Calculated properties

crystal; case; method; remark; Franck–Condon level for 0 → -1 above the valence band top of 4H-SiC [eV]; energy gained by relaxing the defect in charge state -1 from the geometry of charge state 0 [eV]; Franck–Condon level for -1 → 0 above the valence band top of 4H-SiC [eV]; energy gained by relaxing the defect in charge state 0 from the geometry of charge state -1 [eV]; ΔQ (0/-1) [amu^½ Å]
Si vacancy near the SiO2/SiC (4H) interface on the polar faces, structure model 3; 3.2 Å into 4H-SiC from interface 1 (Si face, (0001), 4H-SiC/SiO2), site bonded to 4 C; HSE; "one site in one model; the defect moves or rebonds away from this site; a broken-symmetry spin state; this method missed its lab check; includes rebonding"; 3.00; 1.15; 1.03; 0.82; 11.0